gas-phase reaction Al(CH3CH(CH2)CH3)2(hfac) → Al(CH3CH(CH2)CH3)2 + hfac, hfac: hexafluoroacetylacetonate; r2SCAN+rVV10//PBE0-D3(BJ) (remark: not checked against measurements); reaction enthalpy at 298 K 575.9 kJ/mol
amorphous MoO3, OH coverage 4.1 nm⁻² (native MoOx model), reaction MoO2Cl2 → MoO2Cl* + Cl*, 1.46 nm² surface unit cell; rev-vdW-DF2//r2SCAN+rVV10 (remark: r2SCAN+rVV10 missed its lab check on barriers; a lower path may exist; from a constrained structure, not a true saddle; one patch of a glass that a learned potential made); activation barrier (from the adsorbed state) 0.36 eV; transition-state energy (relative to the separated reactants) -0.39 eV
hafnon (HfSiO4), yttrium-on-silicon substitution (Y_Si), using elemental reference phases for the atomic chemical potentials; rev-vdW-DF2 with HSE06 band edges (remark: not converged with the cell's size; not checked against measurements); formation energy with Fermi level in mid gap 2.93 eV; most stable charge with Fermi level in mid gap -1 e
O vacancy in the vicinity of the a-InGaZnO4/a-SiO2 interface, interface 2, depth 4.3 Å into a-InGaZnO4, 4 zinc neighbors; HISS (remark: one site in one model; the glass itself may hold the carrier; a nearby site is lower; a lower state of another sort isn't counted; includes a wider rearrangement of the stack; not converged with the cell's size; a lower structure may be missing; the same calculation in HSE06 missed its lab check); transition level above valence band of amorphous InGaZnO4 (+2/0) 3.35 eV